First-principles data

HBr/hexagonal La₂O₃(0001) at 7.5 HBr nm⁻², from the clean surface, surface unit cell of 1.20 nm²
functional: r2SCAN+rVV10
remark: a rebuilt layer, which a real surface needn't reach; from a provisional projection
ICOHP before modification, averaged over the intact back bonds between O and lifted surface La bound to 4 added Br: -2.80 eV
average ICOHP of the intact La–O back bonds after modification for a lifted surface La atom bonded to 4 added Br: -4.41 eV